First-principles data

Calculations on interstitial Ru next to a vacancy of Al in Ni2Al3 [P-3m1] (vacancy on the 2d Al site, in a hole beside the vacant site) with r2SCAN meta-GGA (remark: not checked against measurements) yield a formation energy relative to that of Ru on Al's site, at the 2d Al site of -0.16 eV, a ΔEf relative to the most stable Ru site (Ni-rich limit set by E_f = 0 for a native defect) of 2.37 eV, a ΔEf relative to the most stable Ru site (Al-rich limit set by E_f = 0 for a native defect) of 3.15 eV and a relative formation energy of Ru (most stable site = 0) at chemical potentials midway between the two limits of 2.70 eV.